Simulation summary

When jadeite (NaAlSi2O6) [C2/c] (+0.75% (001) biaxial strain) is calculated with r2SCAN meta-GGA, the mean electron effective mass is 0.44 m_e.